Simulation summary

| formula | system | functional | remark | result |
|---|---|---|---|---|
| bare siloxane-reconstructed α-quartz SiO<sub>2</sub>(0001) | etch step (*O)3SiF + HF(g) → (*O)2SiF2 + *OH (HF breaking the Si-O back bond; once the site has reacted with 1 HF), 1.44 nm² cell | transition-state theory on RPBE//r2SCAN+rVV10 | r2SCAN+rVV10 missed its lab check on barriers | common logarithm of the rate in s⁻¹ per empty site for crossing the barrier from the gas at 1 Torr and 25 °C -17.0; common logarithm of the rate in s⁻¹ per empty site for crossing the barrier from the gas at 1 Torr and 250 °C -8.7; common logarithm of the rate in s⁻¹ per empty site for crossing the barrier from the gas at 1 Torr and 600 °C -4.2 |
| H-covered Si(111) | reaction Ga(CH3)3(g) + H* → Ga(CH3)2* + CH4(g) (exchange with a surface group; the two bonds swap partners) at a surface Si atom, 1.15 nm² cell | transition-state theory on ωB97M-V//r2SCAN+rVV10 | not checked against measurements | lg(r/s⁻¹) per free surface site, gas → TS, 1 Torr, 400 °C -8.3; lg(r/s⁻¹) per free surface site, gas → TS, 1 Torr, 600 °C -6.3; lg(r/s⁻¹) per free surface site, gas → TS, 1 Torr, 800 °C -5.1; lg(r/s⁻¹) per free surface site, gas → TS, 1 Torr, 1000 °C -4.2; log10 k<sub>ads</sub>→TS (k in s⁻¹) at 400 °C 0.9; log10 k<sub>ads</sub>→TS (k in s⁻¹) at 600 °C 3.4 |
| NH<sub>2</sub>/NH-terminated β-Si<sub>3</sub>N<sub>4</sub>(0001) (6.0 NH<sub>2</sub>/nm², 6.0 NH/nm²) | etch step (*N)SiF3 + CHF3(g) → *N(CHF2) + SiF4(g) (CHF3 breaking the last Si-N back bond; once the site has reacted with 2 HF), 1.50 nm² cell | transition-state theory on r2SCAN+rVV10 | this method missed its lab check on barriers | common logarithm of the rate in s⁻¹ per empty site for crossing the barrier from the gas at 1 Torr and 25 °C -46.4; common logarithm of the rate in s⁻¹ per empty site for crossing the barrier from the gas at 1 Torr and 250 °C -26.2; common logarithm of the rate in s⁻¹ per empty site for crossing the barrier from the gas at 1 Torr and 600 °C -15.2; log10 of the elementary-step rate constant in s⁻¹ from the adsorbed state at T = 25 °C -42.7; log10 of the elementary-step rate constant in s⁻¹ from the adsorbed state at T = 250 °C -19.8; log10 of the elementary-step rate constant in s⁻¹ from the adsorbed state at T = 600 °C -7.5 |